First-principles data

As2TeS2 (P-1) by r2SCAN+rVV10 => mean atomic volume 26.6 Å^3/atom
V2NiO5 (Cc) by r2SCAN+U => calculated energy gap 1.23 eV
LiScGaZr2N5 (P3m1) by r2SCAN meta-GGA => crystallographic density Dx 5.17 g/cm^3, cohesive energy per atom 5.89 eV atom⁻¹
Sc3SiS2 (Immm) by r2SCAN meta-GGA => modulus of elasticity in shear 66 GPa, modulus of elasticity 160 GPa
Sc3FeO6 (C2/c) by r2SCAN+U => calculated energy gap 2.79 eV
Co15Mn2Sm2 (R-3m) by r2SCAN meta-GGA (remark: 4f moments left out) => site magnetic moment (max.) 3.49 μ_B, μ_0M_s 1.48 T, Fermi-level spin polarization magnitude 43 %, energy gain of the FM state over the most stable alternative spin configuration 45 meV per magnetic atom; vs experiment: Co15Mn2Sm2 (phase not stated): saturation magnetisation 1.23 T (300 K, from emu/g using estimated density, 15 kOe maximum field)
TiNaSe2 (R-3m), bands: r2scan, kelvin: 600 by r2SCAN+DMFT on the frontier bands at 600 K, paramagnetic => paramagnetic gap from DMFT on the frontier bands 0.0 eV, paramagnetic-state persistent on-site moment (one Cartesian component) from dynamical mean-field theory on the frontier bands 0.7 μ_B
SnCa2I3 (R-3m) by r2SCAN+rVV10 => bulk elastic modulus 17 GPa
Ti8Mg6N7 (R-3m) by r2SCAN meta-GGA => shear strain at peak stress 5 %, ideal shear strength on the (001) plane along the a axis 2.2 GPa
griceite (lithium fluoride) by r2SCAN+rVV10 => net spin moment 0.00 Bohr magnetons per atom
TiSrO2 (R-3m) by r2SCAN+U => site magnetic moment (max.) 1.25 μ_B, μ_0M_s 0.00 T, energy gain of the FM state over the most stable alternative spin configuration -121 meV per magnetic atom
Zr2CrAsSe4 (C2/m) by r2SCAN+rVV10 => formation energy per atom -1.22 eV atom⁻¹
HfSc2N (P63/mmc) by r2SCAN meta-GGA => mean atomic volume 17.7 Å^3/atom
Nb4TiTe2Se6 (P63/mmc), double counting: fixed, kelvin: 600 by PBEsol+DMFT at 600 K with a fixed double counting, paramagnetic => DMFT-calculated electronic gap of the paramagnet 0.0 eV, effective mass enhancement from dynamical mean-field theory 1.60, γ_DMFT per f.u. 14.9 mJ/(mol K²), largest long-lived local moment of the paramagnet along a single axis from dynamical mean-field theory 0.60 μ_B, highest DMFT-calculated instantaneous local moment along the quantization axis 1.71 μ_B
VNi2Ge (P63/mmc) by DFT (PBEsol) => net spin moment 0.00 Bohr magnetons per atom
TlFeO4C (Pnma) by HSE06 hybrid DFT => site magnetic moment (max.) 3.87 μ_B, μ_0M_s 0.00 T, energy gain of the FM state over the most stable alternative spin configuration -100 meV per magnetic atom